Calculated properties

OFR2 gives Cd4ScZr3 [I4mm] (with the lattice vectors of Zr3ScAu4) a density of states N(E) averaged over approximately EF ± 0.2 eV of 0.539 states/eV per atom.